Calculated properties

We ran rev-vdW-DF2//r2SCAN+rVV10 on the reaction O-H* + SiMe2(nBu)(NMe2) → O-SiMe2(nBu)* + HNMe2 (SiMe2(nBu)(NMe2) = butyl(dimethylamino)dimethylsilane) on amorphous SiO₂ film surface with an areal OH density of 4.1/nm² (cell footprint 1.45 nm²) (remark: r2SCAN+rVV10 missed its lab check on barriers; one patch of a glass that a learned potential made; the slab has a lower form) and found that its activation barrier (from the adsorbed state) is 0.60 eV and its transition-state energy (relative to the separated reactants) is -0.57 eV. When the etch step (*Si)(*SiH)2Si(OH) + H2O(g) + H2O(g) → (*SiH)2Si(OH)2 + *SiH + H2O(g) (H2O breaking the Si-Si back bond, with a second H2O as the proton's relay) on Si(110) with a single hydrogen atom chemisorbed on each first-layer silicon atom (computational cell spanning 1.25 nm² in the surface plane) is calculated with HSE06-D3(BJ)//r2SCAN+rVV10 with a CCSD(T) cluster correction (remark: r2SCAN+rVV10 missed its lab check on barriers; a higher saddle may lie on the way), the activation barrier (from the adsorbed state) is 1.88 eV, the transition-state energy (relative to the separated reactants) is 1.18 eV and the reverse barrier (from the adsorbed products) is 2.04 eV.